Calculated properties

Calculations on AlInGa2N2As2 (Pmm2) (2/2 superlattice) with DFT (PBE) yield a ΔH_f of -0.15 eV/atom.
Calculations on ZrWN2 (P-6m2) with r2SCAN meta-GGA yield a ΔH_f of -0.89 eV/atom.
With MACE-MPA-0 (machine-learned potential), we obtain for Li2TaNbO6 (R3) a ΔH_f of -2.76 eV/atom.
With PBE+D3(BJ), we obtain for a sheet of GaS a ΔH_f of -0.68 eV/atom.
With DFT (PBE), we obtain for Cs2TlInCl6 (R3m) (2/2 superlattice) a ΔH_f of -1.48 eV/atom.
Calculations on WTiIr2 (Pmm2) with DFT (PBEsol) yield a ΔH_f of -0.51 eV/atom.
Calculations on Mn2NiCuBi2 (P-4m2) with SevenNet-0 (machine-learned potential) yield a ΔH_f of 0.14 eV/atom.
With PET-MAD-S 1.6 (machine-learned potential), we obtain for BaSrCl4 (Pmmn) (2/2 superlattice) a ΔH_f of -2.92 eV/atom.
Calculations on Pb2Si2CGe3 (Pmm2) with SCAN yield a ΔH_f of 0.36 eV/atom.
With DFT (PBE), we obtain for MgCdZn2O4 (Pm) (2/2 superlattice) (remark: doubtful: it includes the strain energy of another functional's geometry) a ΔH_f of -1.53 eV/atom.
Calculations on TaNbMo2S8 (Pm) (2/2 superlattice) with r²SCAN+D3(BJ) yield a ΔH_f of -1.16 eV/atom.
With DFT (PBE), we obtain for Al2AsP (Pmmn) (2/2 superlattice) a ΔH_f of -0.27 eV/atom.
With DFT (PBEsol), we obtain for HfZrTi2Ge4 (P2/m) (2/2 superlattice) a ΔH_f of -0.56 eV/atom.
With PET-OMat-S+D3(BJ) (machine-learned potential), we obtain for WMoSe4 (P-6m2) a ΔH_f of -0.62 eV/atom.
Calculations on HgMgSe2 (P6_3mc) with DFT (PBEsol) yield a ΔH_f of -0.69 eV/atom.
Calculations on AgSn (R-3m) with r2SCAN meta-GGA yield a ΔH_f of 0.13 eV/atom.
With DFT (PBE), we obtain for PtPdSe4 (P2/m) (remark: doubtful: it includes the strain energy of another functional's geometry) a ΔH_f of -0.30 eV/atom.
Calculations on YCu2SiGe (I4mm) with SevenNet-l3i5 (machine-learned potential) yield a ΔH_f of -0.56 eV/atom.
Calculations on KLaHfTiO6 (Pm) (1/1 superlattice) with DFT (PBEsol) yield a ΔH_f of -3.29 eV/atom.
With r2SCAN meta-GGA, we obtain for LaPd2Sb2 (P4/nmm) (remark: doubtful: it includes the strain energy of another functional's geometry) a ΔH_f of -0.97 eV/atom.
With vdW-DF-cx, we obtain for SnPbSSe (P3m1) (1/1 superlattice) (remark: doubtful: it includes the strain energy of another functional's geometry) a ΔH_f of -0.55 eV/atom.
Calculations on Na6BiP (P-6m2) (3/3 superlattice) with PET-OMat-S (machine-learned potential) yield a ΔH_f of -0.34 eV/atom.
Calculations on CoAg (P-6m2) with DFT (PBEsol) yield a ΔH_f of 0.48 eV/atom.
Calculations on a sheet of PbSb2Te4 with DFT (PBE) (remark: doubtful: it includes the strain energy of another functional's geometry) yield a ΔH_f of -0.19 eV/atom.
With WC, we obtain for TaNbAsP (Cm) (1/1 superlattice) (remark: doubtful: it includes the strain energy of another functional's geometry) a ΔH_f of -0.84 eV/atom.
Calculations on HfZrV2Re2 (Pmma) (2/2 superlattice) with PET-OMAD-S (machine-learned potential) yield a ΔH_f of -0.33 eV/atom.
Calculations on a sheet of TiSe2 with PET-OMat-S (machine-learned potential) (remark: doubtful: it includes the strain energy of another functional's geometry) yield a ΔH_f of -1.11 eV/atom.
With MACE-MPA-0 (machine-learned potential), we obtain for SnPbSTe (Pm) (2 + 2 superlattice) a ΔH_f of -0.39 eV/atom.
With DFT (PBE), we obtain for WAs (P6_3mc) a ΔH_f of 0.45 eV/atom.
Calculations on SrCaN (P2/m) (1/1 superlattice) with r²SCAN+D3(BJ) (remark: doubtful: it includes the strain energy of another functional's geometry) yield a ΔH_f of -0.84 eV/atom.
With DFT (PBE), we obtain for TaNbCN (P3m1) a ΔH_f of -0.73 eV/atom.
Calculations on Ba2ZrTiO6 (Pmm2) with LAK (remark: doubtful: it includes the strain energy of another functional's geometry) yield a ΔH_f of -3.55 eV/atom.